* monoclinic hafnia, Cd substituting for Hf, N↑ − N↓ equivalent to 1 μB at q = +1 and 0 μB at q = 0: HSE06 (remark: the same atoms are lower as another defect; such energies were too low in their lab check) vertical transition energy for radiative electron capture, initial charge state +1 3.81 eV
* monoclinic zirconium dioxide [P21/c], Ge substituting for Zr, N↑ − N↓ equivalent to 1 μB at q = -1 and 0 μB at q = -2: HSE06 (remark: one charge is never the lowest (negative U); the host also self-traps holes; such energies were too low in their lab check) vertical emission energy for radiative capture of a hole by the defect in charge state -2 2.34 eV, optical ionization energy (vertical) for hole detrapping from charge -1 4.61 eV
* beta-Si3N4 [P63/m], Re on Si's site, net spin 2 μB at charge +1 and 1 μB at charge 0: HISS (remark: such values missed their lab check) vertical transition energy for radiative electron capture, initial charge state +1 3.41 eV, E_opt (vertical), electron photoionization to the conduction band from charge 0 4.74 eV, vertical emission energy for radiative capture of a hole by the defect in charge state 0 1.89 eV, optical ionization energy (vertical) for hole detrapping from charge +1 3.22 eV
* wurtzite gallium(III) nitride, Si substituting for Ga paired with a vacant N site, total spin moment of 1 μB in the +3 charge state and 0 μB in the +2 charge state, with a metastable structure in the +2 charge state: r²SCAN (remark: one charge is never the lowest (negative U); the pair isn't bound at some charges; one charge would lose its carrier to a band; such energies were too low in their lab check) vertical transition energy for radiative electron capture, initial charge state +3 1.56 eV, optical ionization energy (vertical) for hole detrapping from charge +3 0.80 eV
* 4H-SiC [P63mc], P on C's site next to a vacancy of Si, on the hexagonal site of C and the quasi-cubic site of Si, net spin 1 μB at charge -2 and 0 μB at charge -3, in a metastable form at charge -3: DD-r²SCAN (remark: the same atoms are lower as another defect; such values missed their lab check) vertical transition energy for radiative electron capture, initial charge state -2 0.20 eV, E_opt (vertical), electron photoionization to the conduction band from charge -3 0.87 eV, vertical emission energy for radiative capture of a hole by the defect in charge state -3 2.63 eV, optical ionization energy (vertical) for hole detrapping from charge -2 3.30 eV
* α-quartz SiO2 [P3221], As on Si's site next to a vacancy of O, net spin 0 μB at charge +1 and 1 μB at charge 0, in a metastable form at charge +1: HSE06 (remark: such energies were too low in their lab check) vertical transition energy for radiative electron capture, initial charge state +1 1.29 eV, E_opt (vertical), electron photoionization to the conduction band from charge 0 5.13 eV, vertical emission energy for radiative capture of a hole by the defect in charge state 0 2.69 eV, optical ionization energy (vertical) for hole detrapping from charge +1 6.53 eV
* c-silicon, substitutional B atom paired with a substitutional Zn atom, N↑ − N↓ equivalent to 1 μB at q = 0 and 0 μB at q = -1: DD-r²SCAN (remark: the spin is unsure; such values missed their lab check) vertical transition energy for radiative electron capture, initial charge state 0 0.80 eV, optical ionization energy (vertical) for hole detrapping from charge 0 0.35 eV
* wurtzite aluminum nitride [P63mc], C substituting for N, N↑ − N↓ equivalent to 1 μB at q = 0 and 0 μB at q = -1: HISS (remark: this level is far from its measurements; such values missed their lab check) vertical transition energy for radiative electron capture, initial charge state 0 3.54 eV, E_opt (vertical), electron photoionization to the conduction band from charge -1 5.30 eV, vertical emission energy for radiative capture of a hole by the defect in charge state -1 1.32 eV, optical ionization energy (vertical) for hole detrapping from charge 0 3.07 eV